Computed values

crystal; functional; electron barrier from the first layer into the second [eV]; hole barrier from the first layer into the second [eV]; calculated first layer's gap [eV]; calculated second layer's gap [eV]
HgCdSe (Hg fraction 0.25)/HgCdS (Hg fraction 0.5625) heterostructure grown on Hg0.5625Cd0.4375S(001); HSE06 + SOC; -0.175; 0.377; 0.842; 1.04
In0.8125Al0.1875Sb/In0.9375Ga0.0625Sb on In0.9375Ga0.0625Sb(001); HSE06 + SOC; -0.228; -0.0596; 0.351; 0.0628